First-principles data

Calculations on tetragonal Ag₄MgPd₄ [I4/mmm] with r2SCAN yield a Re(ε) at 633 nm of -6.1 and an imaginary part of the dielectric function at 633 nm of 13.
With r2SCAN, we obtain for CoNi2 [I4/mmm] a Re(ε) at 633 nm of -9.7 and an imaginary part of the dielectric function at 633 nm of 23.
With r2SCAN, we obtain for trigonal Au₂InSc₃ [P3̄m1] a Re(ε) at 633 nm of 0.46 and an imaginary part of the dielectric function at 633 nm of 16.
Calculations on orthorhombic Au₂Ga₈Ni₃ [Cmmm] with r2SCAN yield a Re(ε) at 633 nm of -8.8 and an imaginary part of the dielectric function at 633 nm of 22.
With r2SCAN, we obtain for orthorhombic CuGa₂Ir₂ZnZr₃ [Amm2] a Re(ε) at 633 nm of 0.92 and an imaginary part of the dielectric function at 633 nm of 24.
With r2SCAN, we obtain for orthorhombic FePtRh [Cmcm] a Re(ε) at 633 nm of -11 and an imaginary part of the dielectric function at 633 nm of 35.
Calculations on hexagonal HoPdZn [P6̄2m] with r2SCAN yield a Re(ε) at 633 nm of -7.7 and an imaginary part of the dielectric function at 633 nm of 12.
With r2SCAN, we obtain for hexagonal La₃Pd₅ [P6̄2m] a Re(ε) at 633 nm of 5.5 and an imaginary part of the dielectric function at 633 nm of 15.